Calculated properties

| compound | system | functional | remark | 0/-1 trap level above the valence band edge of amorphous Al₂O₃ [eV] | -1/-2 trap level above the valence band edge of amorphous Al₂O₃ [eV] |
|---|---|---|---|---|---|
| O_i point defect near the interface of a-Al₂O₃ on a-SiO₂ | 0.1 Å deep in the a-SiO₂ layer measured from interface 2, with bonds to 1 Al and 1 O when charged +1, and to 3 Al when charged -2 | r²SCAN | one site in one model; a metastable level in HSE06; the same calculation in HSE06 missed its lab check | 0.75 | 0.60 |